First-principles data

Hf2Zr3CrN6 (P-3m1), Sc substituting for Zr (site 2 of 2), 1 in 9 by HSE06 (remark: doubtful) => net spin moment of the cell 5.402 μB
monoclinic Co₂FePd₃ (Cm) by PBEsol => lattice constant a 4.623 Å, lattice constant b 2.660 Å, lattice constant c 12.61 Å, density 10.56 g/cm³, mean distance to the nearest neighbour 2.492 Å, mean distance from Pd to its 12 nearest neighbours 2.668 Å
monoclinic Ag₃Au (C2/m), (010) surface, thickness t = 4.3 Å by r²SCAN => density of states within about 0.2 eV of the Fermi level 0.273 states/eV per atom
orthorhombic AgS₄ScSn (Imma) by SOGGA11 => mean electron mass 0.24 m_e
cubic NiRh₃ (Pm3̄m), (111) surface, thickness t = 10.7 Å by r²SCAN => net moment 0.8 μB/atom
Sr2PtZn3Ga4 (C222), Al substituting for Zn (5-fold site), 1 in 9 by BEEF-vdW => density of states within about 0.4 eV of the Fermi level 0.431 states/eV per atom
In4Ga4SSe7 (Cm) by HSE06+D3(BJ) => calculated widest gap near the Fermi level 1.174 eV, calculated gap between filled and empty levels 1.174 eV
L12 Co₃V, Au on the vanadium site, 1-in-8 replacement by rev-vdW-DF2 (remark: doubtful: it includes the strain energy of another functional's geometry) => substitution energy 2.9 eV
rhombohedral NbS₈Zr₃ (R3̄m), two-dimensional structure, 1-layer by HSE06 => density of states within about 0.2 eV of the Fermi level 0.387 states/eV per atom
orthorhombic Fe₄Mn₃ (Fmm2), Co on the Mn site (next to 2 Fe and 6 Mn), with 8.33% cobalt by r²SCAN (remark: doubtful) => density of states within about 0.4 eV of the Fermi level 0.774 states/eV per atom, spin polarisation near the Fermi level 18.36 %, net spin moment of the cell 49.75 μB, largest spin moment on one atom 2.910 μB
monoclinic Al₅As₃P₂ (C2) by PET-MAD-S 1.6 (machine-learned potential) => elastic Debye temperature 433.8 K
hexagonal LaNi₄Sn₂Y (P6̄m2) by PET-OMat-S (machine-learned potential) => energy of formation -0.5 eV/atom
GeSi5 (P21/m), (010) surface, 5.8 Å film, hydrogen-capped by r²SCAN => ionization energy 4.9 eV
cubic InSc₇ (Fm3̄m) by WC => density of states within about 0.4 eV of the Fermi level 1.629 states/eV per atom
tetragonal F₃InTl (I4/mmm) by HSEsol => calculated smallest direct gap 4.247 eV
monoclinic PSc₃Te (P2₁/m), (010) surface, thickness t = 7.8 Å by r2SCAN+SOC => density of states within about 0.2 eV of the Fermi level 0.965 states/eV per atom
trigonal CaFeO₆Te (P312), neutral Ca interstitial, supercell size: 27 atoms, reference: pure elements by r²SCAN => defect formation energy -4.6 eV
rhombohedral CrMgO₃ (R3̄), (101̄1) surface, thickness t = 8.2 Å by HSE06 => net moment 0.4 μB/atom
Li2CuSn2, (001) film, about 10 Å thick by LDA => work function 4.0 eV
rhombohedral CoPdSi₄ (R3̄m), neutral Co monovacancy, supercell size: 24 atoms, reference: pure elements by PBEsol => defect formation energy 3.1 eV
CdI2-type S₂Si, two-dimensional structure, thickness of 2 layers by r2SCAN+D3(BJ) => cleavage energy 0.3 J/m2
orthorhombic Cl₃Li₂Tl (Immm), (010) surface, thickness t = 7.7 Å by mBEEF (remark: doubtful: it includes the strain energy of another functional's geometry) => surface energy 0.1 J/m2
orthorhombic Al₂AsP (Pca2₁), (100) surface, thickness t = 3.4 Å by PBEsol => surface energy 0.5 J/m2
TaO2 (I41/a), (110) surface, 3.4 Å film by PBEsol => surface energy 1.3 J/m2
Co2NiAl5 (R-3m), Hg substituting for Al (site 3 of 3), 5% Hg by PBEsol => density of states within about 0.4 eV of the Fermi level 0.848 states/eV per atom, spin polarisation near the Fermi level -45.74 %, net spin moment of the cell 12.49 μB, largest spin moment on one atom 1.292 μB
monoclinic GaO₅SrW (C2/c), vanadium on the W site, 1-in-4 replacement by r²SCAN (remark: doubtful) => density of states within about 0.4 eV of the Fermi level 0.164 states/eV per atom, spin polarisation near the Fermi level 48.33 %, net spin moment of the cell 2.998 μB
orthorhombic Hf₅Sb₃ (Fmmm), neutral Hf interstitial, supercell size: 32 atoms, chemical potential limit: Hf-rich by r²SCAN => defect formation energy 5.0 eV
tetragonal Cs₂H₄Pt (P4₂/mnm), (100) surface, thickness t = 9.1 Å by HSE12s => calculated band gap 3.9 eV
monoclinic AuPd₃Ti₈V₄ (Cm) by PBEsol => density of states within about 0.4 eV of the Fermi level 1.023 states/eV per atom, energy of mixing from Ti2VAu and Ti2VPd in the Ama2 structure -0.720 meV/atom
monoclinic NaS₃Tl (Cm), Cl on the S site (next to 2 S), 1-in-18 replacement by LDA (remark: doubtful: it includes the strain energy of another functional's geometry) => substitution energy -0.7 eV
monoclinic Au₄InPd (C2/m), (100) surface, thickness t = 17.4 Å by HSE06 => density of states within about 0.2 eV of the Fermi level 0.288 states/eV per atom
orthorhombic CuLa₂Pt₄Si₃ (C222), neutral La monovacancy, 40 atoms/cell by PBEsol => density of states within about 0.4 eV of the Fermi level 0.565 states/eV per atom